| crystal | symmetry | system | functional | remark | result | expt. |
|---|---|---|---|---|---|---|
| TiAu$_{2}$ intermetallic | I4/mmm | Rh$_{Au}$ defect, 1-in-18 replacement | DFT (r2SCAN) | - | average DOS within approximately ±0.4 eV of the Fermi level 0.503 states/eV per atom; DOS spin polarization near E$_{F}$ 23.43 %; total spin magnetic moment of the cell 2.562 Bohr magnetons; max. atomic spin moment m$_{s}$ 0.517 Bohr magnetons | - |
| Au$_{6}$CuSn$_{12}$ intermetallic | R$\bar{3}$ | - | SevenNet-l3i5 (machine-learned potential) | - | V/N 26.7 A^3/atom | - |
| sphalerite zinc telluride | - | Hf$_{Zn}$ defect, dopant: Hf, 25% | DD-r2SCANH | - | calculated energy separation between the highest filled and lowest empty states 0.000 eV | - |
| Li$_{2}$MgIr intermetallic | P$\bar{4}$3m | Mn$_{Mg}$ defect (next to 4 Ir, 4 Li and 6 Mg), 1-in-8 replacement | HSE12s | - | average DOS within approximately ±0.4 eV of the Fermi level 0.263 states/eV per atom; DOS spin polarization near E$_{F}$ 0.77 %; total spin magnetic moment of the cell 4.614 Bohr magnetons; max. atomic spin moment m$_{s}$ 4.461 Bohr magnetons | - |
| ordered Mg$_{0.4}$Zn$_{0.3}$Cd$_{0.3}$Se$_{0.8}$Te$_{0.2}$ | Cm | - | DFT-PBEsol | - | avg. distance from Zn to its 4 NNs 2.481 angstrom; avg. distance from Cd to its 4 NNs 2.645 angstrom | - |
| Sc$_{3}$Zr$_{3}$MnBi$_{2}$ intermetallic | P$\bar{6}$2m | - | MACE-MPA-0 (machine-learned potential) | - | formation energy -0.41 eV per atom | - |
| Br$_{10}$RbS$_{2}$Ta$_{2}$Tl$_{3}$ | Pmm2 | - | DFT (r2SCAN) | - | avg. distance from Rb to its 12 NNs 3.701 angstrom | - |
| wolframite-type ScNbO4 | P2/c | (110) surface, 11.0 Å film | DFT-PBEsol | - | E$_{surf}$ 1.40 J/m^2 | - |
| Mg$_{5}$MnPt$_{6}$ intermetallic | Immm | - | DFT (r2SCAN) | - | V/N 15.4 A^3/atom | - |
| Ca$_{5}$GaGe$_{2}$ (calcium gallium germanide) | I4/mcm | Si$_{Ga}$ defect, 1-in-4 replacement | DFT-PBEsol | doubtful: the average over energy may be far from the value at the Fermi level itself, and can even change the other way | average DOS within approximately ±0.4 eV of the Fermi level 0.601 states/eV per atom | - |
| SrTaF7 | P21/m | Se substituting for F (site 3 of 5), 1 in 28 | r2SCAN+D3(BJ) | - | calculated widest gap in the density of states around E$_{F}$ 1.816 eV; calculated energy separation between the highest filled and lowest empty states 1.509 eV | - |
| magnesium metastannate | R3c | (11$\bar{2}$0) surface plane, slab thickness = 5.3 Å | HSEsol | - | calculated energy band gap 2.96 eV | MgSnO3 (phase not stated): optical gap = 3.38 eV (film, direct allowed, spray-deposited from 1:1 Mg:Sn solution, annealed at 500 C, Tauc plot) |
| Fe$_{3}$Co$_{3}$Pt$_{2}$Ni$_{2}$ intermetallic | P4mm | (1 1 0) surface plane, slab thickness = 3.9 Å | DFT-PBEsol | - | net spin moment 1.58 μ_B/atom | - |
| In3GaAl4N8 | P3m1 | P substituting for N (site 2 of 8), 1 in 32 | DFT (LDA) | doubtful: it includes the strain energy of another functional's geometry | substitutional energy 1.75 eV | - |
| SrSnH$_{6}$ (strontium tin hydride) | R$\bar{3}$ | - | DFT-PBEsol | - | strong optical absorption onset E$_{onset}$ at 10 μm⁻¹ 2.666 eV; reflectance R at λ = 589 nm 24.36 %; refractive index at 589 nm 2.949; imaginary refractive index (589 nm) 0.026; refractive index at 193 nm 1.877; imaginary refractive index (193 nm) 1.791 | - |
| CGe$_{3}$Si | Cm | B$_{C}$ defect (next to 3 Ge and 1 Si), 1-in-6 replacement | hybrid DFT (HSE06) | - | average DOS within approximately ±0.4 eV of the Fermi level 0.066 states/eV per atom | - |
| chalcopyrite silver aluminum sulfide | - | Pb$_{Al}$ defect, 1-in-8 replacement | DD-PBE0 | doubtful | total spin magnetic moment of the cell 0.500 Bohr magnetons; max. atomic spin moment m$_{s}$ 0.065 Bohr magnetons | - |
| RuNiGaAl intermetallic | Pmmm | - | AM05 | - | average DOS within approximately ±0.4 eV of the Fermi level 0.332 states/eV per atom | - |
| Pb$_{6}$S$_{5}$Te | C2/m | - | MACE-MPA-0 (machine-learned potential) | - | V/N 28.6 A^3/atom | - |
| Mg$_{3}$O$_{14}$P$_{2}$Pb$_{3}$Te | P321 | F$_{O}$ defect (site 3 of 3), 1-in-28 replacement | SevenNet-0 (machine-learned potential) | - | substitutional energy 0.07 eV | - |
| C$_{4}$NbSiTi$_{2}$ | P3m1 | (11$\bar{2}$0) surface plane, slab thickness = 8.1 Å | r2SCAN+SOC | - | work function 3.49 eV | - |
| ordered In$_{0.8}$Ga$_{0.2}$P$_{0.6}$Sb$_{0.4}$ | I$\bar{4}$m2 | Vac$_{P}^{×}$ defect (next to 2 Ga and 2 In), vs. pure elements, 30 atoms/cell | hybrid DFT (HSE06) | doubtful: it includes the strain energy of another functional's geometry | formation energy E$_{f}$ 3.02 eV | - |
| SrMgAu$_{5}$ intermetallic | I$\bar{4}$m2 | - | r2SCAN+SOC | doubtful: it includes the strain energy of another functional's geometry | formation energy -0.58 eV per atom | - |
| Cu$_{4}$GaTe$_{5}$ (copper gallium telluride) | R3m | (11$\bar{2}$0) surface plane, slab thickness = 4.2 Å | DFT-PBEsol | - | work function 5.24 eV | - |
| NbVN$_{2}$ (niobium vanadium nitride) | P$\bar{6}$m2 | Sn$_{Nb}$ defect (site 2 of 2), 1-in-12 replacement | SevenNet-0 (machine-learned potential) | - | substitutional energy 3.29 eV | - |
| F$_{2}$O$_{3}$Sr$_{4}$ | C2/m | (1 1 0) surface plane, slab thickness = 10.2 Å | HSE12 | - | ionisation energy 4.58 eV | - |
| SeSiTh | I4/mmm | Se$_{Si}^{×}$ defect, simulation box of 30 atoms | r2SCAN+D4 | doubtful | average DOS within approximately ±0.4 eV of the Fermi level 0.189 states/eV per atom | - |
| SrSnS2 | Cm | - | hybrid DFT (HSE06) | - | calculated widest gap in the density of states around E$_{F}$ 0.876 eV; calculated energy separation between the highest filled and lowest empty states 0.876 eV | - |
| RuTlF$_{6}$ (ruthenium thallium fluoride) | R$\bar{3}$m | (11$\bar{2}$0) surface plane, slab thickness = 15.5 Å | SCAN+rVV10 | - | calculated energy band gap 1.79 eV | - |
| alpha-NbPd$_{3}$ | - | Na$_{Pd}$ defect (site 1 of 2), 1-in-27 replacement | r2SCAN-L | doubtful: it includes the strain energy of another functional's geometry | substitutional energy 1.88 eV | - |
| Al$_{2}$InPSb$_{2}$ | Imm2 | - | DFT (r2SCAN) | - | hole effective mass (harmonic mean over directions) 0.195 m0; polycrystalline shear modulus in the Voigt-Reuss-Hill approximation 33.44 GPa; aggregate Young's modulus Y (VRH) 84.55 GPa; Hill-averaged Poisson ratio 0.264; polycrystalline longitudinal elastic wave velocity v$_{l}$ 4.874 km s⁻¹; isotropic aggregate V$_{S}$ 2.759 km s⁻¹ | - |
| HfTi2Si2 | P4/mbm | - | HISS | - | average DOS within approximately ±0.4 eV of the Fermi level 0.498 states/eV per atom | - |